{"compound": "B₆As", "space_group": "R3̄m", "method": "HSE06+D3", "heat of formation [eV per atom]": -0.21}
{"compound": "Mg₃Rh", "space_group": "P6₃cm", "method": "r2SCAN meta-GGA", "heat of formation [eV per atom]": -0.34}